Calculated properties

Task: estimate the LAK on r2SCAN geometries result for a Ga atom (neighbours O at 1.82, 1.83, 1.87 and 1.89 Å; nearest metal In at 3.01 Å; 2.6 Å from the defect) at interstitial H (charge +1; as a hydroxyl; nearest metals Zn at 2.4 Å, Zn at 2.5 Å, Zn at 2.6 Å, Ga at 2.6 Å and In at 2.6 Å) in amorphous phase of InGaZnO4 (270 K/ps quench) (remark: such values missed their lab check; a learned potential made the glass).
Answer: gallium-71 quadrupolar coupling C_Q -18.3 MHz and asymmetry parameter η of the electric field gradient tensor 0.78